{"formula": "ordered Ba0.5Sr0.5O", "sg": "R-3m", "xc": "r2SCAN", "ρ [g/cm^3]": 5.57, "decomposition energy ΔEd (compound minus competing phases) [meV atom⁻¹]": 23, "crystal binding energy relative to isolated atoms [eV/atom]": 5.21}
{"formula": "Fe5Co2(10-10) slab", "sg": "R-3m", "xc": "r2SCAN", "workfunction [eV]": 4.14}
{"formula": "ScMoO4", "sg": "P-1", "case": "no spin", "xc": "r2SCAN", "ρ [g/cm^3]": 4.95, "crystal binding energy relative to isolated atoms [eV/atom]": 6.31}
{"formula": "chalcopyrite CuAlS2", "sg": "I-42d", "xc": "r²SCAN, quasi-harmonic to first order", "r²SCAN orientation-averaged coefficient of linear thermal expansion at 300 K [10⁻⁶/K]": 8.3, "r²SCAN mean coefficient of linear thermal expansion (CLTE) between 300 and 1000 K [10⁻⁶/K]": 9.4, "thermodynamic Gruneisen parameter γth at T = 300 K from the r2SCAN meta-GGA": 1.106, "thermal pressure coefficient αK_T at 300 K calculated with r²SCAN [MPa/K]": 2.15}